First-principles data

compound, space group, system, theory, remark, total magnetic moment per atom [μ_B/atom], experimental value
MnPd2In, Fm-3m, "(001) biaxial strain, ε_∥ = +1.5%, ε_⊥ = 0", hybrid DFT (HSE06), -, 1.18, -
MnCd3O4, Pmmm, -, hybrid DFT (HSE06), -, 0.00, -
NaPVO4, I-4, at the lattice parameters of NaBVO4, r2SCAN+D3(BJ), -, 0.43, -
titanium(III) bromide, R-3, -, rVV10, -, 0.25, -
RbNiPF6, P3, -, PBEsol0, -, 0.22, -
GdCo2Si2, I4/mmm, -, mBEEF, -, 0.00, -
iron digermanide, I4/mcm, "ε_[001] = -0.8%, uniaxial", PBEsol+SOC, -, 0.40, -
Co3GeAl2, P4/mmm, -, SCAN, -, 0.28, -
VZr2S3Se3, P3m1, -, rVV10, -, 0.12, -
ScNb2Mn3, P4/mmm, -, DFT-LDA, doubtful: the result may owe much to the strain of another method's geometry, 0.22, -
TaCo2Al, Fm-3m, -0.75% biaxial strain in the (001) plane, DFT (PBEsol), -, 0.48, "unstrained TaCo2Al (L2_1, Fm-3m): saturation moment per atom = 0.375 μB"
NiAu, P4/nmm, 4 GPa, DFT (r2SCAN), -, 0.31, -
Co3Al, I4/mmm, -, hybrid DFT (HSE06), -, 1.30, -
PdNi2Zn, P4/mmm, -, DFT (r2SCAN), -, 0.35, -
VSi4C5, P3m1, -, hybrid DFT (HSE06), -, 0.10, -
FeGa2Te4, P-42m, "ε_[001] = -3.6%, uniaxial", DFT (PBEsol), not the ground state, 0.55, -